DFT results

Crystal, Symmetry, Case, Theory, Remark, Result
Hf2Co2Zn, Immm, -, HSE12, -, theoretical band gap 0.00 eV
anti-K2NiF4-type Bi2Ca4O, -, "substitutional As on the Bi site, 1 out of 10", GGA-PBEsol, -, substitution energy -0.55 eV
BiSbSeTe2, Cm, "sheet, 1 layer", r²SCAN+D3(BJ), -, cleavage energy 0.33 J/m2
SnNiNa2O4, #10, "neutral Na vacancy (site 2 of 2), calculated in a cell of 32 atoms", r²SCAN, -, mean outward shift of the defect site's first shell of neighbours 0.096 Å; largest shift of a host atom 0.127 Å
In2AlAs3, #36, -, GGA-PBEsol, -, bulk modulus 61 GPa
(010)-oriented MgTe2 surface, #58, 10.6 Å thick, HSE06, -, theoretical band gap 1.39 eV
CuAsF5, #15, -, LDA, not the ground state; doubtful: it includes the strain energy of another functional's geometry, energy of formation -1.86 eV/atom
ScTeSe, Cmcm, "P substituting for Te, 25% P", rMS-RPBEl, -, density of states within about 0.4 eV of the Fermi level 0.180 states/eV per atom
InZnLa6, #139, -, r²SCAN, -, energy of formation -0.23 eV/atom
ZrPbO3, #161, -, HSE06, -, theoretical band gap 4.22 eV
LaZnF5, C2/c, "neutral Cu interstitial, 28-atom cell, from the pure elements", r²SCAN+D3(BJ), -, defect formation energy 3.25 eV
(101)-oriented SnV2 surface, #139, 9.1 Å thick, r²SCAN, doubtful, density of states within about 0.2 eV of the Fermi level 0.681 states/eV per atom; spin polarisation near the Fermi level 14.66 %; largest spin moment on one atom 2.264 μB
tau4-Al3FeSi2, #60, "substitutional Os on the Fe site, 1 out of 4", r²SCAN, -, substitution energy -0.91 eV
MnSeF, P3m1, "sheet, 3 layers", r²SCAN+rVV10, -, net moment 1.33 μB/atom
dreyerite (VBiO4), -, "substitutional Y on the Bi site, 1 out of 6", DD-r²SCANH+SOC, -, theoretical widest gap near the Fermi level 3.930 eV; theoretical gap between filled and empty levels 3.930 eV
Ca10N4Se3S, #1, -, r²SCAN+D4, doubtful, hole mass (harmonic mean over directions) 0.722 m_e